α-cristobalite SiO2(101) with a single-silanol density of 4.9 nm⁻², band of the antisymmetric C-H stretch of CH3 bonded to N (the 2nd highest in wavenumber of 3 such; 3 modes per cell) at the reacting site after the step Hf-O-H* + SiH(NMe2)3 → Hf-O-SiH(NMe2)2* + HNMe2 (earlier: HfCl4 binds at O-H and loses Cl as HCl, then H2O replaces the grafted group's Cl with OH, releasing HCl (three times)), simulation cell of 1.6 nm² by rev-vdW-DF2 (remark: not checked against measurements; the product may have lower forms) → infrared intensity (per cell, field normal to the surface) 13 km/mol